First-principles data

According to harmonic transition-state theory on RPBE//rev-vdW-DF2, the reaction Al(N(CH3)2)3Cl* → Al(N(CH3)2)2Cl* + N(CH3)2* on Al-terminated γ-TiAl(110) has a log10 of the forward rate constant in s⁻¹ (200 °C) of 7.5, a log10 of the forward rate constant in s⁻¹ (300 °C) of 8.5, a log10 of the forward rate constant in s⁻¹ (400 °C) of 9.2 and a log10 of the backward rate constant in s⁻¹ (300 °C, per site at unit coverages) of 1.6. At the harmonic transition-state theory on optB88-vdW//rev-vdW-DF2 level, the reaction cyclo[CH(O)CHCHCHCHCHCHCH]* → cyclo[C(O)CHCHCHCHCHCHCH]* + H* on Cu(111) (remark: the same calculation in rev-vdW-DF2 missed its lab check on barriers) shows a log10 of the forward rate constant in s⁻¹ (200 °C) of 7.7, a log10 of the forward rate constant in s⁻¹ (300 °C) of 8.8, a log10 of the forward rate constant in s⁻¹ (400 °C) of 9.5 and a log10 of the backward rate constant in s⁻¹ (300 °C, per site at unit coverages) of 3.5. According to harmonic transition-state theory on r²SCAN+rVV10//rev-vdW-DF2, the elementary step Ta(CH3)3Cl2* + SiH3* → Ta(CH3)3Cl* + SiH3Cl* on Si-terminated TaSi2(10-12) (remark: the same calculation in rev-vdW-DF2 missed its lab check on barriers; further bonds break past the saddle) has a log10 of the forward rate constant in s⁻¹ (200 °C, per site at unit coverages) of -1.9, a log10 of the forward rate constant in s⁻¹ (300 °C, per site at unit coverages) of 0.8, a log10 of the forward rate constant in s⁻¹ (400 °C, per site at unit coverages) of 2.7 and a log10 of the backward rate constant in s⁻¹ (300 °C, per site at unit coverages) of 1.5. According to harmonic transition-state theory on RPBE//rev-vdW-DF2, the surface dissociation step CH3C(C)N* + * → CH3CC* + N* on Al/Ni-terminated NiAl(110) has a log10 of the forward rate constant in s⁻¹ (200 °C) of 1.4, a log10 of the forward rate constant in s⁻¹ (300 °C) of 3.6, a log10 of the forward rate constant in s⁻¹ (400 °C) of 5.2 and a log10 of the backward rate constant in s⁻¹ (300 °C, per site at unit coverages) of 3.7.